| Crystal | Space group | System | Functional | Extinction ratio of the wire grid at 365 nm [dB] | Optical transmission through the wire-grid polarizer (WGP) at 365 nm [%] |
|---|---|---|---|---|---|
| BiIrS | P213 | - | Meep, on r2SCAN with the gap of HSE06 | 46.6 | 60 |
| rhombohedral Cu$_{3}$Mn$_{3}$S$_{8}$ | R$\bar{3}$m | - | Meep, on r2SCAN | 18.3 | 64 |
| cubic Sc$_{3}$ZrRu$_{4}$ | Im$\bar{3}$m | gap: HSE06, wavelength: 365, period: 100, width: 30, height: 150 | Meep, on r2SCAN | 50.4 | 60 |
| cubic TaRu$_{3}$C | Pm$\bar{3}$m | - | Meep, on r2SCAN+rVV10 | 41.4 | 67 |